Simulation summary

[r2SCAN+rVV10 with HSE06 band edges] Sb₂Te₃/WSSe bilayer: electron barrier from the lower sheet into the upper = -1.114 eV